GeSi$_5$ [Pmma, no. 51] | DFT-PBE | length of lattice vector a 11.72 Å | cell parameter along the b axis 3.904 Å | unit-cell parameter c 5.513 Å | calculated density 2.805 g/cm3 | average nearest-neighbor distance 2.377 Å | shortest Ge–neighbor distance in the first coordination shell 2.416 Å
CdZn$_3$S$_2$Se$_2$ [P3m1, no. 156] | SevenNet-l3i5 (machine-learned potential) | average volume per atom 23.3 A^3/atom
Al$_2$InGaSe$_6$ [P$\bar{3}$m1, no. 164] | PET-MAD-S 1.6 (machine-learned potential) (remark: without LO-TO splitting) | highest phonon wavenumber at q = 0 (without LO–TO splitting) 381 1/cm
ScAlGa$_2$N$_4$ [Pm, no. 6], [001]–[100] shear strain: +1.8% | DFT-PBEsol | theoretical minimum vertical band gap 2.787 eV